Simulation summary

| Crystal | Space group | Case | Functional | Remark | Result |
|---|---|---|---|---|---|
| La3Pd2CuAl3 | P-62m, no. 189 | (10-10) slab, 18.8 Å film | GGA-PBEsol | - | DOS near E_F (about ±0.2 eV) 0.680 states/eV per atom |
| MgIn8 | - | (001) film, about 10 Å thick, with Cd for the outermost In | r2SCAN meta-GGA | doubtful | DOS near E_F (about ±0.2 eV) 0.435 states/eV per atom |
| CoPt3 | Pmmm, no. 47 | (110) slab, 8.8 Å film | DFT-LDA | - | DOS near E_F (about ±0.2 eV) 1.425 states/eV per atom; spin polarisation in the vicinity of the Fermi level -29.12 %; largest local spin magnetic moment μ_spin 1.969 μB |
| MnCu4S5 | I-4, no. 82 | (100) slab, 4.0 Å film | GGA-PBEsol | - | DOS near E_F (about ±0.2 eV) 0.441 states/eV per atom; spin polarisation in the vicinity of the Fermi level 23.94 %; largest local spin magnetic moment μ_spin 1.672 μB |
| Ru2CoNi | P-6m2, no. 187 | (11-20) slab, 5.2 Å film | HSE06 hybrid DFT | - | DOS near E_F (about ±0.2 eV) 0.405 states/eV per atom; spin polarisation in the vicinity of the Fermi level -27.05 %; largest local spin magnetic moment μ_spin 2.287 μB |
| Cu3Sn2Bi | P63/mmc | (10-10) surface, 7.3 Å film | HISS | - | DOS near E_F (about ±0.2 eV) 0.339 states/eV per atom |
| Pd8AuIn2 | Immm, no. 71 | (001) slab, 6.0 Å film | HISS | - | DOS near E_F (about ±0.2 eV) 0.295 states/eV per atom |
| Cu2P | P4/nmm, no. 129 | (101) slab, 12.2 Å film | vdW-DF-C09 | - | DOS near E_F (about ±0.2 eV) 0.305 states/eV per atom |